Calculated properties

r²SCAN+rVV10 and r²SCAN predicts that antifluorite K2Se (space group Fm-3m) has a strongest Raman line of 124 cm-1, a strongest Raman line percent of area of 100, a strongest Raman line efficiency of 2.6 ×10⁻⁹ per cm per sr, a total Raman efficiency of 2.6 ×10⁻⁹ per cm per sr and a mean electronic permittivity of 3.08. r2SCAN meta-GGA gives ferroelectric orthorhombic ZrO2 (remark: signs depend on the cell's orientation) a Pockels coefficient (r13) of 9.30 pm/V, a Pockels coefficient (r33) of -8.49 pm/V, a Pockels coefficient (r23) of 2.91 pm/V, a Pockels coefficient (r51) of 2.23 pm/V and a Pockels coefficient (r42) of 1.38 pm/V. r²SCAN with spin–orbit coupling predicts that orthorhombic Au1 Ba1 La1 Te3 (space group Cmcm) (remark: The undoped crystal's own electrons and holes change the coefficient by 10 μV/K or more up to 10¹⁸ per cm³ at 900 K, and the second set's often at heavier doping and lower temperature too. Those values hang on the gap, and on giving electrons and holes the same relaxation time. r2SCAN usually makes a gap too narrow. HSE06 gives these bands a gap of 1.17 eV) has a undoped conductivity over relaxation time (a, 600 K) of 0.00046 ×10¹⁸ per Ω m s, a undoped conductivity over relaxation time (a, 900 K) of 0.020 ×10¹⁸ per Ω m s, a undoped conductivity over relaxation time (b, 600 K) of 0.00018 ×10¹⁸ per Ω m s, a undoped conductivity over relaxation time (b, 900 K) of 0.0083 ×10¹⁸ per Ω m s, a undoped conductivity over relaxation time (c, 600 K) of 0.00020 ×10¹⁸ per Ω m s and a undoped conductivity over relaxation time (c, 900 K) of 0.0091 ×10¹⁸ per Ω m s. r2SCAN meta-GGA gives orthorhombic As2 Fe1 (space group Pnnm) a specific heat at 300 K of 0.331 J/(g K). r2SCAN meta-GGA gives CaLaGa3S7 (space group P21) an electronic permittivity of 5.24, an ionic permittivity of 7.13, a refractive index of 2.29, a birefringence of 0.057, a reflectance below the gap of 0.154 and an electronic polarisability of 40.2 Å³ per formula unit. r²SCAN with spin–orbit coupling gives monoclinic Cu2 Ga1 In1 Se2 Te2 (space group C2) (remark: The undoped crystal's own electrons and holes change the coefficient by 10 μV/K or more up to 10¹⁹ per cm³ at 600 K and up to 10¹⁹ at 900 K, and the second set's often at heavier doping and lower temperature too. Those values, of which some even have their sign reversed, hang on the gap, and on giving electrons and holes the same relaxation time. r2SCAN usually makes a gap too narrow. HSE06 gives these bands a gap of 0.84 eV) a undoped Seebeck coefficient (third, 300 K) of -368 μV/K, a undoped Seebeck coefficient (third, 600 K) of -182 μV/K and a undoped Seebeck coefficient (third, 900 K) of -128 μV/K. r2SCAN meta-GGA predicts that orthorhombic Cu1 La1 O3 (space group Ama2) has an isochoric specific heat at 298 K of 0.394 J/(g K). r2SCAN meta-GGA gives trigonal In3 Ni2 (space group P-3m1) a compliances at 0 K (S11 + S12) of 4.78 1/TPa, a compliances at 0 K (S13) of -1.43 1/TPa and a compliances at 0 K (S33) of 5.53 1/TPa.